Calculated properties

Calculations on an unsupported 8-cation-layer Hf$_{0.5}$Zr$_{0.5}$O$_{2}$ (110) slab cleaved from the monoclinic P21/c phase (Hf and Zr on alternate atomic planes, top and bottom surfaces each with 3 × (2 F in place of one O) per 38 Å² cell) with r2SCAN+rVV10 (remark: not checked against measurements; the k-mesh can miss a band edge) yield an electron affinity (from the bulk band edge, face with the higher vacuum level) of 5.57 eV and an electron affinity (from the bulk band edge, face with the lower vacuum level) of 5.40 eV.
With r2SCAN+rVV10, we obtain for a slab model of the orthorhombic Pca21 HfO$_{2}$ (111) surface (free-standing, 2 cation layers) (4 adsorbed H$_{2}$O per face in a 45 Å² cell, negative face given 1 H⁺ taken from the positive face, polar direction c) (remark: not checked against measurements; the lowest empty level may be a vacuum state; some molecules are loosely bound and turn easily; sensitive to the arrangement of H; the k-mesh can miss a band edge) an electron affinity (polarization's positive face) of 1.47 eV, an electron affinity (polarization's negative face) of 0.44 eV and a theoretical band gap (counting any surface states) of 4.72 eV.
Calculations on a slab model of the orthorhombic Pca21 ZrO$_{2}$ (001) surface (free-standing, 6 cation layers) (3 adsorbed H$_{2}$O per face in a 27 Å² cell, negative face given 1 H⁺ taken from the positive face, polar direction c) with r2SCAN+rVV10 (remark: not checked against measurements; some molecules are loosely bound and turn easily; sensitive to the arrangement of H; the k-mesh can miss a band edge) yield an electron affinity (from the bulk band edge, polarization's positive face) of 1.96 eV and an electron affinity (from the bulk band edge, polarization's negative face) of 1.06 eV.